Computed values

MnRh₅ [No. 65]; LAK (remark: doubtful); net spin moment 0.3 μB/atom
V₂MoS₂Se₄ [No. 156]; vdW-DF-cx; net spin moment 0.2 μB/atom
Y₂Ir₂Co [No. 71], pressure: 15 GPa; WC; net spin moment 0.2 μB/atom
Mn₂FePtPd₂ [No. 99], +3% strain applied along the [110] axis; DFT-r2SCAN (remark: not the ground state); net spin moment 2.1 μB/atom
FeRh₂S₄ [No. 2]; GAM; net spin moment 0.0 μB/atom
Co₃PtCu₄ [No. 10], biaxial ε∥ = +1.6%, (001) plane; DFT-r2SCAN; net spin moment 0.7 μB/atom
AmCl2 [P21/c]; BLYP+U; net spin moment 2.3 μB/atom
MnGeTe3 [R-3], spins alternating (0001) planes; DFT-HSE06; net spin moment 0.0 μB/atom
Ag₃VF₇ [No. 8], fixed Ag₃MnF₇ cell; DFT-PBEsol; net spin moment 0.1 μB/atom
TiMnCo₄ [No. 216], under biaxial strain of +3% in the (001) plane, other dimensions fixed; DFT-r2SCAN (remark: doubtful); net spin moment 1.6 μB/atom
MnIrZn₄ [No. 71]; optB88-vdW (remark: not the ground state); net spin moment 0.6 μB/atom
CrAs2 [Pnn2]; DFT-PBEsol; net spin moment 0.0 μB/atom
Fe6Ga2N [P4/mmm]; DFT-PBEsol; net spin moment 1.0 μB/atom
TlIrCrO₆ [No. 149]; DFT-r2SCAN (remark: doubtful); net spin moment 0.0 μB/atom
Rh₂Co₈Ni [No. 12]; SOGGA11; net spin moment 1.4 μB/atom
CoPtAs [No. 216]; DFT-r2SCAN; net spin moment 0.3 μB/atom
FeTi₂BiO₆ [No. 107], fixed ScTi₂BiO₆ cell; DFT-PBEsol; net spin moment 0.4 μB/atom
Pu₂Rh₂In [No. 127], [110]–[001] shear strain: +4.5%; DFT (LDA); net spin moment 1.9 μB/atom
Fe₅Pt₆Mn [No. 65]; DFT-PBEsol; net spin moment 1.7 μB/atom
Na3Mn2SbO6 [C2/m]; DFT-HSE06; net spin moment 0.0 μB/atom
Mn₂B₂Ga [No. 65]; BLYP; net spin moment 0.1 μB/atom
LaCmBr₃Cl₃ [No. 174], -3% strain applied along the [11-20] axis; DFT-r2SCAN; net spin moment 0.9 μB/atom
CoIn2PbO6 [R3]; DFT-PBEsol; net spin moment 0.3 μB/atom
Fe₃GaZn₂ [No. 123]; DFT-PBEsol (remark: doubtful); net spin moment 1.0 μB/atom